DFT results

Cr2TiW (Fm-3m, no. 225) | r2SCAN | on-site magnetic moment m_Ti: -0.20 μB | on-site magnetic moment m_W: -0.48 μB | on-site magnetic moment m_Cr: 1.25 μB
PuGa2 (P6/mmm) | r2SCAN | spectral reflectance R(λ) at 450 nm: 44 % | spectral reflectance R(λ) at 550 nm: 39 % | spectral reflectance R(λ) at 633 nm: 47 % | spectral reflectance R(λ) at 650 nm: 48 %
Y2Pt4AgGa3 (P-4m2) | r2SCAN | Bader volume averaged over Y sites: 15.4 Å^3 | Bader volume averaged over Pt sites: 23.6 Å^3 | Bader volume averaged over Ag sites: 18.4 Å^3 | Bader volume averaged over Ga sites: 14.2 Å^3
CaBi2O4 (C2/m) | r2SCAN | conduction-band density-of-states effective mass: 0.56 m_0 | effective density of states in the conduction band at 300 K: 1e+19 per cm³ | energy of the next conduction band above the lowest one: 2.13 eV | hole mass: 3.3 m_0 | DOS effective mass m*_DOS (holes): 5.9 m_0 | effective density of states at the valence band edge at 300 K: 3.6e+20 per cm³